{"formula": "orthorhombic ScFe3Si2", "sg": "Pmmn, #59", "xc": "r²SCAN", "formation energy [eV/atom]": -0.44}
{"formula": "rhombohedral thallium bismuth sulfide", "sg": "R-3m, #166", "xc": "r²SCAN+rVV10", "formation energy [eV/atom]": -0.51}
{"formula": "cubic Cs2LiLuCl6", "sg": "Fm-3m, #225", "xc": "HSE06", "formation energy [eV/atom]": -2.28}
{"formula": "LiSrPrTeO6", "sg": "Cm", "xc": "r²SCAN", "formation energy [eV/atom]": -2.54}
{"formula": "tetragonal Sc17Ru9Hg9", "sg": "P4mm, #99", "xc": "MS2", "formation energy [eV/atom]": -0.54}
{"formula": "tetragonal Pd5HgSb", "sg": "P4/mmm, #123", "xc": "r²SCAN", "formation energy [eV/atom]": -0.32}
{"formula": "cubic YCr2Al20", "sg": "Fd-3m, #227", "xc": "r²SCAN", "formation energy [eV/atom]": -0.14}
{"formula": "tetragonal LiRuSn4", "sg": "I4/mcm, #140", "xc": "r²SCAN+rVV10", "formation energy [eV/atom]": -0.26}
{"formula": "double perovskite La2NiPtO6", "xc": "r²SCAN", "formation energy [eV/atom]": -2.38}
{"formula": "Sc2Mg", "sg": "Cmcm", "xc": "r²SCAN", "formation energy [eV/atom]": -0.02}
{"formula": "tetragonal DyBi2O4Cl", "sg": "P4/mmm, #123", "xc": "r²SCAN", "formation energy [eV/atom]": -2.25}
{"formula": "rhombohedral Rb2TiTeO6", "sg": "R3, #146", "xc": "r²SCAN", "formation energy [eV/atom]": -2.10}
{"formula": "Rb6OBr4", "sg": "R-3c", "xc": "r²SCAN+rVV10", "formation energy [eV/atom]": -1.77}
{"formula": "AgZnAl", "sg": "P3m1", "xc": "r²SCAN", "formation energy [eV/atom]": 0.00}
{"formula": "triclinic Li8NbO6", "sg": "P-1, #2", "xc": "r²SCAN+rVV10", "formation energy [eV/atom]": -2.21}
{"formula": "Ti3InC2 MAX phase", "xc": "PBEsol", "formation energy [eV/atom]": -0.83}
{"formula": "cubic Ba4O3", "sg": "Pm-3m, #221", "xc": "r²SCAN", "formation energy [eV/atom]": -2.29}
{"formula": "cubic La3HgN", "sg": "Pm-3m, #221", "xc": "r²SCAN", "formation energy [eV/atom]": -0.91}
{"formula": "orthorhombic lithium cyanide", "sg": "Pnma, #62", "observed": "formation enthalpy = -121 kJ/mol, or -0.418 eV/atom", "xc": "r²SCAN", "formation energy [eV/atom]": -0.33}
{"formula": "tetragonal Hf3Se2", "sg": "I4/mmm, #139", "xc": "r²SCAN+rVV10", "formation energy [eV/atom]": -1.08}
{"formula": "tuite (tricalcium phosphate)", "observed": "Ca3(PO4)2 (beta, R3c): formation enthalpy = -4120.8 kJ/mol, or -3.2853 eV/atom (298.15 K)", "xc": "r²SCAN", "formation energy [eV/atom]": -3.12}
{"formula": "monoclinic MgV3O9", "sg": "C2/c, #15", "xc": "r²SCAN", "formation energy [eV/atom]": -2.39}
{"formula": "triclinic Mg4Al3Os(HPO4)4(PO4)4·8H2O", "sg": "P1, #1", "xc": "r²SCAN", "formation energy [eV/atom]": -2.00}
{"formula": "monoclinic Ti24SiC9PN6S", "sg": "Cm, #8", "case": "no spin", "xc": "r²SCAN", "formation energy [eV/atom]": -1.14}
{"formula": "Y2HfO5", "sg": "Cmcm", "xc": "r²SCAN", "formation energy [eV/atom]": -3.84}
{"formula": "trigonal Tl3InS2", "sg": "P31m, #157", "xc": "r²SCAN+rVV10", "formation energy [eV/atom]": -0.41}
{"formula": "rhombohedral BaHf4Se8", "sg": "R-3m, #166", "xc": "r²SCAN+rVV10", "formation energy [eV/atom]": -1.65}
{"formula": "Nb3Pd", "sg": "Cmmm", "xc": "r²SCAN", "formation energy [eV/atom]": -0.17}
{"formula": "rhombohedral Ir3Zn", "sg": "R-3m, #166", "xc": "PBEsol", "formation energy [eV/atom]": -0.05}
{"formula": "triclinic Ag16Zn8SnSi7O32", "sg": "P1, #1", "xc": "r²SCAN", "formation energy [eV/atom]": -1.52}
{"formula": "cubic Nb3Sb", "sg": "Pm-3n, #223", "xc": "r²SCAN", "formation energy [eV/atom]": -0.36}
{"formula": "rhombohedral K3BaPt8", "sg": "R3m, #160", "xc": "r²SCAN", "formation energy [eV/atom]": -0.47}